First-principles data

PET-OMat-S (machine-learned potential) gives PdPt₃S₈ (space group C2/m, monoclinic) (remark: doubtful: the cell and its end members may not have kept one structure) a mixing enthalpy with respect to Pnnm PtS₂ and Pnnm PdS₂ of 37.93 meV/atom.